formula & symmetry & case & method & remark & isotropic component of the chromium-53 hyperfine tensor [MHz] & ⁵³Cr dipolar hyperfine coupling A$_{dip}$ (A∥ = A$_{iso}$ + 2A_dip) [MHz] \\
\hline
diamond cubic Si & Fd-3m & Zn on Si's site next to interstitial Cr, charge -1, spin 5/2, about C3v symmetry, nucleus: Cr with 1 Zn at 2.48 Å and 9 Si at 2.51 to 2.78 Å, part of the defect and with the most spin & DD-PBE0 on HSE06 geometries & transition-metal guests' couplings missed their lab check; the orbital term is left out, and may be large & 13.1 & 0.22 \\